Zn3SSeTe (Imm2), (100) surface plane, 4.0 Å slab; HSE; E_vac − E_VBM 5.74 eV
Al4Pd4Ca3 (I-42m); rev-vdW-DF2; density of states within about 0.4 eV of the Fermi energy 0.480 states/eV per atom
Mo2V6Nb (C2/m), (100) surface plane, 9.1 Å slab; r2SCAN+D3(BJ)-ATM+SOC; E_surf 3.21 J/m²
Pd5Sn7 (I4mm), As substituting for Sn (site 2 of 3), 1 in 21; r2SCAN+D3(BJ) (remark: doubtful: it includes the strain energy of another functional's geometry); substitution energy 0.47 eV
Mo3WSSe7 (P3m1); GW (G0W0 from PBEsol); calculated largest gap near E_F 1.071 eV; calculated E_LUMO − E_HOMO 1.071 eV
In2Ga2P3As (P3m1), (11-20) surface, 6.0 Å film; r²SCAN; electron affinity 4.36 eV
AlPt8, thin (100)-oriented layer, roughly 8 Å in thickness, a {110} face of the cubic parent, outermost platinum substituted with palladium; rev-vdW-DF2; calculated bandgap energy 0.00 eV
TiSi2-type titanium digermanide, (110) surface plane, 8.6 Å slab; r²SCAN; density of states within about 0.2 eV of the Fermi energy 0.491 states/eV per atom
MgSc3Ni2 (P4/mmm), (110) surface, 4.4 Å film; r2SCAN+rVV10; work function 3.31 eV
LaY5Al4 (P4/mmm), neutral La vacancy, 40-atom cell, from the pure elements; PET-OMat-S (machine-learned potential); E_form 1.53 eV
Ag2Cu2In (R-3m), (10-11) surface, 7.5 Å film; HSE (remark: doubtful); density of states within about 0.2 eV of the Fermi energy 0.263 states/eV per atom
Rh3PdLa4 (Cm); GGA-PBEsol; bulk modulus B_0 85 GPa